Crystal; Space group; System; Theory; Remark; Result
amorphous indium zinc oxide with an atomic In:Zn ratio of 5:1; -; "In atom (bonded to 6 O; 2.18 Å from the defect) at an O vacancy (charge +2; the missing O was bonded to 4 In; nearest metals In at 2.2 Å, In at 2.2 Å, In at 2.4 Å, In at 2.4 Å and In at 3.0 Å)"; DFT (r2SCAN); "not checked against measurements; a learned potential made the glass; without the cell's charged background, about 0.2 eV higher per unit of positive charge; with the core hole its sign may differ"; "In 1s XPS binding energy shift (initial-state approximation) referenced to the mean of all In sites in the defect-free film 0.05 eV; ΔE_B(In 1s, initial state) with respect to the same site in the defect-free cell -0.15 eV"
HfO2; Pca21; F on O's site next to N on O's site, charge +1, spin 1/2, on the O site with 3 Hf at a mean 2.10 Å and the O site with 3 Hf at a mean 2.10 Å, about C1 symmetry, nucleus: Hf with 1 N at 2.10 Å and 6 O at 2.13 to 2.22 Å, 2.1 Å from the atom with the most spin; hybrid DFT (HSE06); "the electron may be partly the host's own; the isotropic part lacks core polarization"; "¹⁷⁷Hf principal hyperfine coupling constant (smallest in magnitude) -23.3 MHz; intermediate-magnitude principal value of the ¹⁷⁷Hf hyperfine tensor -24.9 MHz; ¹⁷⁷Hf A-tensor eigenvalue of largest magnitude -25.7 MHz"